Calculated properties

DFT-r2SCAN gives ZrTi3N (space group Pm-3m, No. 221) (remark: metallic, and in good metals electrons carry most of the heat) a Pugh's ratio B/G of 2.22, a longitudinal sound velocity vL of 6.73 km s⁻¹, a shear wave velocity of 3.57 km s⁻¹, a mean sound speed of 3.99 km s⁻¹, a Debye temp. of 480 K and a κ_min of 1.3 W/(m K).
DFT-r2SCAN gives Y2CuGa2Ge (space group P-6m2) an interband ε2 at 0.5 eV of 28, an interband ε2 at 0.75 eV of 28, an interband ε2 at 1 eV of 27, an interband ε2 at 1.25 eV of 20, an interband ε2 at 1.5 eV of 17 and an interband ε2 at 2 eV of 13.
DFT-r2SCAN predicts that Fe3RhIr2 (space group Cmmm) has a worst-axis ρ0λ of 61.6 ×10⁻¹⁶ Ω m².
DFT-HSE06 gives C4H7CuNO5 (space group P2_1/c, No. 14) a theoretical smallest direct gap of 4.33 eV.
DFT-r2SCAN gives Sc6PdP2S3 (space group C2/m) a volume per atom of 18 A^3/atom.
r2SCAN+SOC predicts that RbYHgTe3 (space group Cmcm, No. 63) has a hole-band spin splitting of 0.00 meV, a valence-band spin-splitting constant of 0.00 eV Å, a conduction-electron spin splitting of 0.00 meV and a spin-splitting strength α in the conduction band of 0.00 eV Å.
DFT-r2SCAN gives κ-sodium disilicate a silicon 3p occupation number per atom of 0.9, an occupied Si 3p band center relative to the valence band maximum of -4.33 eV, an oxygen 2p occupation number per atom of 5.2 and an occupied O 2p band center relative to the valence band maximum of -2.34 eV.
DFT-r2SCAN gives Sc2Fe2Si2C (space group C2/m) a normalized volume derivative of the magnetic moment, (V/M)(dM/dV) of 12.3 and a bulk modulus of elasticity of 150 GPa.